crystal  space group  case  theory  average nearest-neighbor distance ⟨dNN⟩ [Å]  slab thickness d between the centres of the outermost atoms [Å]  shortest interatomic distance [Å]
rock-salt KCl  Fm-3m  (110) surface, 8.8 Å film  r2SCAN  3.062  6.590  3.054